Computed values

With r2SCAN, we obtain for U-site Sr (Sr_{U}) in UCu₂Si₂ [I4/mmm] (1-in-5 replacement) a density of states within about 0.4 eV of the Fermi level of 0.531 states/eV per atom, a spin polarisation near the Fermi level of 57.71 %, a net spin moment of the cell of 9.895 μB and a largest spin moment on one atom of 2.341 μB.

Calculations on Sr₂Pt₃AgGe₄ [C222] with HSE06 yield a density of states within about 0.4 eV of the Fermi level of 0.356 states/eV per atom.

Calculations on a neutral Sn-site vacancy (V_{Sn}) in ordered Sn₀.₁₂₅Ge₀.₈₇₅ [Imm2] (cell size N_atoms = 32) with PBEsol yield a density of states within about 0.4 eV of the Fermi level of 0.218 states/eV per atom.

Calculations on In-site Pb (Pb_{In}) in Au₆In [P4/mmm] (1-in-4 replacement) with vdW-DF3-opt2 yield a density of states within about 0.4 eV of the Fermi level of 0.309 states/eV per atom.